First-principles data

| formula | symmetry | system | method | remark | result |
|---|---|---|---|---|---|
| ZrPt₈(100) slab | I4/mmm, #139 | 8.4-Å-thick slab | hybrid DFT (HSE06) | - | WF 5.30 eV |
| Ir3RhIn4 | I4/mmm | neutral Rh-on-In antisite, 32-atom cell, from the pure elements | hybrid DFT (HSE06) | doubtful: it includes the strain energy of another functional's geometry | energy of formation 1.35 eV |
| CuAuIn₄ | I422, #97 | - | r2SCAN+SOC | - | DOS within ~0.4 eV of EF 0.330 states/eV per atom |
| CaGe2O5 | P-1 | - | hybrid DFT (HSE06) | - | calculated band gap Eg 4.56 eV |
| K₃NaP₂O₆F₂ | P3̄m1, #164 | - | DD-RSH-CAM | - | calculated largest energy gap near the Fermi level 9.907 eV; calculated highest occupied to lowest unoccupied eigenvalue gap 9.907 eV |
| Ti₅Si₃O | P6₃/mcm, #193 | - | MACE-MPA-0 (machine-learned potential) | - | bulk modulus B0 173 GPa |
| TaNb₂Mo₃(110) slab | Amm2, #38 | 7.8-Å-thick slab | DFT (PBEsol) | - | WF 3.95 eV |
| SbAsTe₃ | Pnma, #62 | sheet, 1 layer thick | PET-OMAD-S+D3(BJ) (machine-learned potential) | - | energy of cleavage 0.83 J m-2 |
| CoPt3Se8 | R-3m | sheet, 1 layer | hybrid DFT (HSE06) | - | calculated band gap Eg 0.00 eV |
| CsHSe(112̄0) slab | R3m, #160 | 8.4-Å-thick slab | DFT (r2SCAN) | - | IP 4.49 eV |
| Cu3Au-type Pd₃Sn | - | Au replacing Sn (Au(Sn)), dopant: Au, 25% | PBEsol+DMFT | - | largest lasting magnetic moment of any d shell in the paramagnetic regime 0.014 μB; instantaneous d-shell moment (maximum over sites) 0.665 μB |
| In₇P₆As | Cm, #8 | - | GFN1-xTB (tight binding) | - | Voigt–Reuss–Hill shear modulus 23.73 GPa; VRH-averaged elastic modulus E 63.53 GPa; ν_VRH 0.339; hardness (Vickers, empirical estimate) 3.583 GPa |
| NaBaIrH6 | F-43m | - | r2SCANh | - | calculated largest energy gap near the Fermi level 4.326 eV; calculated highest occupied to lowest unoccupied eigenvalue gap 4.326 eV |
| Ca₉In₄N | P1̄, #2 | neutral vacancy on the Ca sublattice (V(Ca)) (11-fold site), supercell size: 28 atoms | HISS | - | DOS within ~0.4 eV of EF 0.448 states/eV per atom |
| Fr₂PtH₂(100) slab | I4/mmm, #139 | 8.8-Å-thick slab | HISS | doubtful: it includes the strain energy of another functional's geometry | surface energy σ 0.36 J m-2 |
| In₄Bi(010) slab | C2/m, #12 | 4.7-Å-thick slab | rMS-RPBEl | doubtful | WF 4.18 eV |